Q: What does r²SCAN give for Ba4PdGa (space group C2/c)?
A: The avg. Bader charge (Ba) is 0.89 e, the avg. Bader charge (Pd) is -1.50 e and the avg. Bader charge (Ga) is -2.04 e.

Task: estimate the r2SCAN+rVV10 result for Ag4Bi3GeTe8 (space group R-3m, #166).
Answer: avg. Bader charge (Ag) 0.22 e, avg. Bader charge (Bi) 0.74 e, avg. Bader charge (Ge) 0.45 e and avg. Bader charge (Te) -0.45 e